DFT results

Formula; Symmetry; Case; Theory; Remark; Formation energy [eV]
Ag2In2GeSe6; Cc; neutral Ag vacancy (site 1 of 2), 44-atom cell, from the pure elements; r2SCAN; -; 1.1
Zr-Ir-Cu-Al compound ZrIrCuAl; F4̄3m; Vac_Ir⁰, 32-atom simulation cell, with respect to the elemental phases; PBEsol; -; 2.2
Mg-In-Al compound Mg₅In₆Al; Immm; Vac_In⁰ (next to 1 Al, 4 In and 7 Mg), 36-atom simulation cell, with respect to the elemental phases; HSE06; doubtful: it includes the strain energy of another functional's geometry; 0.7
Ba₂MgUO₆ (barium magnesium uranium oxide); Fm3̄m; Hᵢ⁰, 40-atom simulation cell, with respect to the elemental phases; r2SCAN; doubtful: it includes the strain energy of another functional's geometry; 0.6